DFT results

| Compound | Space group | Method | Vzz(Sb) [×10²¹ V/m²] | Quadrupole asymmetry parameter for antimony | Magnitude of the Sb quadrupole coupling constant [MHz] | Highest pure quadrupole resonance frequency of antimony [MHz] | Vzz(Te) [×10²¹ V/m²] | Quadrupole asymmetry parameter for tellurium |
|---|---|---|---|---|---|---|---|---|
| AgCu₂SbTe₄ | I4̄2m, #121 | r2SCAN+rVV10 | 0.86 | 0.00 | 11.3 | 3.38 | 56.5 | 0.01 |